{"formula": "monoclinic strontium metaniobate", "sg": "C2/m", "xc": "AM05", "remark": "doubtful", "directional harmonic mean hole mass ⟨1/mh*⟩⁻¹ [mₑ]": 1.224}
{"formula": "InAl2P2As", "sg": "Imm2", "xc": "PBEsol", "remark": "doubtful", "directional harmonic mean hole mass ⟨1/mh*⟩⁻¹ [mₑ]": 0.526}
{"formula": "rhombohedral Ag2 Cl6 Ga1 Na1", "sg": "R3", "xc": "r2SCAN", "directional harmonic mean hole mass ⟨1/mh*⟩⁻¹ [mₑ]": 2.897}
{"formula": "triclinic ordered InAl0.5Ga0.5Se3", "sg": "P1", "xc": "PBEsol", "directional harmonic mean hole mass ⟨1/mh*⟩⁻¹ [mₑ]": 0.299, "Voigt–Reuss–Hill shear modulus [GPa]": 16.12, "VRH Young's modulus [GPa]": 40.75, "ω_max(Γ) of the simulation cell [cm⁻¹]": 382.2, "mixing energy relative to InGaSe3 and InAlSe3 in the Cc structure [meV/atom]": 0.394, "VRH Poisson's ratio": 0.264}
{"formula": "rhombohedral K1 Li2 P1", "sg": "R-3m", "xc": "LDA", "directional harmonic mean hole mass ⟨1/mh*⟩⁻¹ [mₑ]": 0.398}
{"formula": "AgBO2", "sg": "C2/c", "xc": "rVV10", "directional harmonic mean hole mass ⟨1/mh*⟩⁻¹ [mₑ]": 1.923, "Voigt–Reuss–Hill shear modulus [GPa]": 25.24, "VRH Young's modulus [GPa]": 68.84, "VRH Poisson's ratio": 0.364, "polycrystalline longitudinal sound velocity [km/s]": 4.855}
{"formula": "Rb3K3OS2", "sg": "Fmm2", "xc": "r2SCAN+D3(BJ)-ATM", "directional harmonic mean hole mass ⟨1/mh*⟩⁻¹ [mₑ]": 0.940}
{"formula": "monoclinic As2 O2 S3 Sr2", "sg": "C2/m", "xc": "r2SCAN", "directional harmonic mean hole mass ⟨1/mh*⟩⁻¹ [mₑ]": 0.382}
{"formula": "half-Heusler HfPtGe", "sg": "F-43m", "xc": "LDA", "directional harmonic mean hole mass ⟨1/mh*⟩⁻¹ [mₑ]": 0.343, "Voigt–Reuss–Hill shear modulus [GPa]": 68.19, "VRH Young's modulus [GPa]": 181.0, "single-crystal elastic constant C11 [GPa]": 238.6, "single-crystal elastic constant C12 [GPa]": 142.6}
{"formula": "NaLa2TaS6", "sg": "R3", "xc": "r2SCAN+D3(BJ)-ATM", "directional harmonic mean hole mass ⟨1/mh*⟩⁻¹ [mₑ]": 0.766}
{"formula": "Au2Ga2Se3S", "sg": "Pm", "xc": "r2SCAN+D3(BJ)", "directional harmonic mean hole mass ⟨1/mh*⟩⁻¹ [mₑ]": 0.463}
{"formula": "Zn2Ga3InO8", "sg": "R-3m", "xc": "r2SCAN", "remark": "doubtful", "directional harmonic mean hole mass ⟨1/mh*⟩⁻¹ [mₑ]": 1.978}